Task: estimate the PET-OMat-S (machine-learned potential) result for NaCl-type LiH(110) (18.3 Å thick).
Answer: surface energy 0.7 J/m2

Q: What does DFT (PBEsol) give for the (010) surface of Ge2STe (Cm) (9.9 Å film)?
A: The surface energy is 0.4 J/m2.

Q: What does MACE-MPA-0 (machine-learned potential) give for the (11-20) surface of wurtzite CdO (P63mc) (5.5 Å film)?
A: The surface energy is 0.7 J/m2.
In experiments on CdO (Fm-3m), the mean surface energy is 0.5 J/m² (rough surface enthalpy from heat of dissolution of powder, heat of solution calorimetry).

Q: What does SevenNet-l3i5 (machine-learned potential) give for the (001) surface of MoFe2B4 (Immm) (18.8 Å film)?
A: The surface energy is 2.4 J/m2.

Q: What does SCAN give for trigonal C$_2$Si(11$\bar{2}$0) (P3m1, trigonal) (7.4 Å thick) (remark: doubtful: it includes the strain energy of another functional's geometry)?
A: The surface energy is 2.5 J/m2.

Task: estimate the DFT (PBE) result for ε-Ti$_2$N(001) (4.5 Å thick) (remark: doubtful: it includes the strain energy of another functional's geometry).
Answer: surface energy 2.6 J/m2

Q: What does DFT (PBEsol) give for the (0001) surface of hcp Ru (P63/mmc) (17.2 Å film) (remark: doubtful: it includes the strain energy of another functional's geometry)?
A: The surface energy is 3.1 J/m2.

Q: What does PET-OMat-S (machine-learned potential) give for orthorhombic Ag$_3$Al(100) (Pmmn, orthorhombic) (4.6 Å thick)?
A: The surface energy is 0.7 J/m2.

Q: What does vdW-DF-C09 give for the (010) surface of Ti2SiGe (Cmmm) (4.3 Å film) (remark: doubtful: it includes the strain energy of another functional's geometry)?
A: The surface energy is 1.4 J/m2.

Q: What does RPBE+D3 give for wurtzite GaAs(10$\bar{1}$0) (10.3 Å thick) (remark: doubtful: it includes the strain energy of another functional's geometry)?
A: The surface energy is 0.7 J/m2.
As measured, GaAs (F-43m) has a surface energy of 0.76 J/m² (single crystal, (110) face, double cantilever beam).

Q: What does DFT (PBEsol) give for tetragonal LaCuOSe(100) (P4/nmm, tetragonal) (4.0 Å thick)?
A: The surface energy is 0.7 J/m2.

Q: What does DFT (PBE) give for orthorhombic Zr$_3$VO$_8$(001) (Immm, orthorhombic) (10.2 Å thick)?
A: The surface energy is 0.5 J/m2.